Simulation summary

With RPBE, we obtain for the Σ57 (445)[1-10] symmetric tilt grain boundary in fcc Cu (remark: not checked against measurements; a lower structure may exist; the cut leaves faces that lie above the crystal's plain ones; may depend on the cell's size) a work of separation, W_sep of 2.08 J/m².
With GGA-PBEsol, we obtain for the (334) symmetric tilt boundary between bcc Mo grains with a Σ17 misorientation about [1-10] (remark: not checked against measurements) a work of separation, W_sep of 4.83 J/m².
Calculations on the bcc tungsten (001) junction containing 8.3 nitrogen atoms per square nanometre at the interface (listed from the bottom up, close-packed rows parallel) with r²SCAN (remark: this method missed its lab check; an idealized interface; it has moments that may be an artifact) yield a work of separation at the weakest cut of 4.74 J/m².
With RPBE, we obtain for the Σ59 (7-13)[11-2] symmetric tilt grain boundary in rock-salt TaC (remark: not checked against measurements) a work of separation, W_sep of 2.48 J/m².